Computed values

* CF4 adsorbed on bare rutile TiO2(110), coverage 0.87 per nm², intact: ωB97M-V//r2SCAN+rVV10 (remark: not checked against measurements; depends on the slab's thickness) adsorption energy (negative if bound) -0.42 eV
* stack of monoclinic HfO2(001) between TaC(001) electrodes, IF1: DFT-PBEsol (remark: one small model of the interface; the same calculation in HSE06 failed its lab check on electron barriers) hole barrier from the Fermi level to the oxide's VBM 3.52 eV
* Pca2_1 HfO2:(Gd,Sc) with 3.12% Gd and 3.12% Sc on the cation sublattice and 1.56% charge-compensating V_O on the O sublattice, cell and ions relaxed to zero stress, single Hf30GdScO63 SQS cell, single-domain state, 1 along the long axis, 3 along P measured from the fluorite phase: DFT-HSE06 (remark: not checked against measurements) elastic constant C11 362 GPa, elastic constant C22 404 GPa, elastic constant C33 404 GPa, elastic constant C23 132 GPa, elastic constant C13 107 GPa, elastic constant C12 141 GPa
* B3 aluminium antimonide, Zr-on-Al substitution (Zr(Al)): r2SCAN+rVV10 with HSE06 band edges (remark: this method missed its lab check on levels) zero phonon line (hole capture at charge 0) 0.94 eV, relaxation energy (hole capture at charge 0) 0.08 eV, emission width at 300 K (hole capture at charge 0) 0.16 eV
* CCHCHCHCHC* → 2 CHCHC* on Ir(111): r2SCAN+rVV10//rev-vdW-DF2 (remark: not checked against measurements) reaction energy (each species adsorbed separately) 0.44 eV
* the gas-phase dissociative electron attachment e⁻ + SiFBr → SiBr + F⁻: ωB97M-V//ωB97X-D3(BJ) (remark: not checked against measurements) thermochemical threshold energy at 0 K 3.00 eV
* unsupported (101) nanosheet comprising 5 cationic layers of t-ZrO2 (P42/nmc), indexed in a 3.6 × 3.6 × 5.2 Å basis, double-sided replacement of oxygen with NH, 2 per side per 45 Å² cell: r2SCAN+rVV10 (remark: not checked against measurements) surface energy (mean of both faces, relative to the crystal and free NH3 and H2O at 0 K) 2.2 J/m², energy relative to the bulk monoclinic (P21/c) phase and free NH3 and H2O at 0 K 680.0 meV per cation, energy of the crystal that it was cut from relative to the bulk monoclinic (P21/c) phase 60.9 meV per cation, energy change from the bare film (per O replaced by NH, taking up NH3 and giving off H2O, negative if favorable) 1.022 eV
* amorphous In-Ga-Zn oxide (In:Ga:Zn = 1:1:4), O atom (bonded to 1 In, 1 Ga and 2 Zn; 2.85 Å from the defect) at interstitial H (charge +1; as a hydroxyl; nearest metals Zn at 2.3 Å, Ga at 2.4 Å, Ga at 2.7 Å, Zn at 2.8 Å and Zn at 3.2 Å): LAK on r2SCAN geometries (remark: such values missed their lab check; a learned potential made the glass; includes a lasting rearrangement of the glass) quadrupole coupling C_Q of ¹⁷O -2.10 MHz
* zinc-blende gallium(III) phosphide, O-on-P substitution (O(P)), -1 charge state, 1 × 10²⁰ defects per cm³, excluding phonon scattering by free carriers: r2SCAN + T-matrix and Boltzmann transport (remark: this method missed its lab check on dopants that give free carriers; the defect's scattering is probably a little low) mean phonon-defect scattering rate (0.5 THz) 0.036 ns⁻¹, mean phonon-defect scattering rate (1 THz) 0.65 ns⁻¹, mean phonon-defect scattering rate (1.5 THz) 4.7 ns⁻¹, mean phonon-defect scattering rate (2 THz) 31 ns⁻¹, mean phonon-defect scattering rate (3 THz) 86 ns⁻¹
* dangling O bond (O bonded to only one Hf) near the amorphous HfO2/single-layer WS2 interface, 1.4 Å into the amorphous HfO2 from interface 1, total charge 0, reaction: O-H + H′2 → O-H′ + HH′: r2SCAN+rVV10 (remark: one path at one site in one model; more than one step, with one saddle converged; not checked against measurements) forward barrier 1.59 eV, reverse barrier 1.53 eV
* (Cr_MoV_S) pair in suspended monolayer 2H-MoS2: dielectric-dependent range-separated hybrid r2SCAN (remark: such values missed their lab check) transition level above valence band (-1/-2) 2.94 eV, transition level below conduction band (-1/-2) -0.19 eV, transition level relative to the vacuum level (-1/-2) -3.72 eV
* a-WO3 with 4.1 OH/nm² (W native oxide model), reaction O-H* + Hf(MeCp)2Me2 → O-Hf(MeCp)2Me* + CH4 (Hf(MeCp)2Me2 = dimethylbis(methylcyclopentadienyl)hafnium), surface cell area 1.46 nm²: r2SCAN+rVV10 (remark: one patch of a glass that a learned potential made) H-C distance at the transition state (a bond that the reaction forms) 1.48 Å, Hf-O distance at the transition state (a bond that the reaction forms) 3.44 Å, O-H distance at the transition state (a bond that the reaction breaks) 1.14 Å, Hf-C distance at the transition state (a bond that the reaction breaks) 2.35 Å, lower bound on the transition state's imaginary frequency 585 cm-1, zero-point correction to the transition-state energy (relative to the separated reactants) -0.04 eV
* interstitial H in amorphous In-Ga oxide (In:Ga = 1:1), 180-atom sample no. 6: HSE06 (relaxed in HSE06) (remark: a learned potential made the glass; the activation energy is too high, to judge by measurements) long-range migration barrier from the deepest site (charge +1) 1.49 eV
* amorphous In-Ga-Zn oxide (In:Ga:Zn = 2:1:3), O atom (neighbours Zn at 1.94 Å (which has 4 O), Zn at 2.03 Å (4 O), In at 2.10 Å (6 O), Zn at 2.13 Å (4 O)), defect-free, quenched sample 2: r2SCAN ΔSCF (remark: not checked against measurements; a learned potential made the glass) core-level O 1s binding-energy shift (relative to its element's mean in the defect-free film) 0.03 eV
* monoclinic HfO2 in P21/c, interstitial F next to interstitial H, net spin 0 μB at charge 0 and 1 μB at charge -1: DD-r2SCAN (remark: one charge is never the lowest (negative U); the host also self-traps holes; such values missed their lab check) emission width at 0 K (hole capture at charge -1) 0.54 eV
* oxygen vacancy with incorporated hydrogen near the interface between amorphous Al2O3 and the amorphous InGaZn4O7 beneath it, within non-crystalline InGaZn4O7, 1.0 Å from interface no. 1: DFT-r2SCAN (remark: one site in one model; a lower structure may be missing; the passivant doesn't stay bonded at the defect; includes a wider rearrangement of the stack; its depth differs with its charge; not checked against measurements) passivation reaction energy (negative if exothermic) exchanging atoms with H2 molecules (Fermi level at mid-gap of amorphous InGaZn4O7) -0.83 eV